Calculated properties

1. gaseous W(NH2)3⁻, triplet, anion of: triamidotungsten: r²SCAN-D4//ωB97X-D3(BJ) (remark: the singlet is spin-contaminated, so the true gap is probably about twice this) singlet–triplet electronic energy gap (E$_{S}$ − E$_{T}$) 0.41 eV
2. gaseous Ni(NH2)⁻, triplet, anion of: amidonickel: B2GP-PLYP-D3(BJ)//ωB97X-D3(BJ) (remark: the singlet is spin-contaminated, so the true gap is probably about twice this; a ground state's spin is unsure) singlet–triplet electronic energy gap (E$_{S}$ − E$_{T}$) -0.45 eV
3. gaseous C2F⁺, triplet, cation of: fluoroethynyl radical: PBE0-D3(BJ)//ωB97X-D3(BJ) (remark: the singlet is spin-contaminated, so the true gap is probably about twice this) singlet–triplet electronic energy gap (E$_{S}$ − E$_{T}$) 0.33 eV
4. gaseous Co(allyl)(CO), name: (allyl)(carbonyl)cobalt: ωB97M-V//ωB97X-D3(BJ) (remark: the singlet is spin-contaminated, so the true gap is probably about twice this) singlet–triplet electronic energy gap (E$_{S}$ − E$_{T}$) 0.40 eV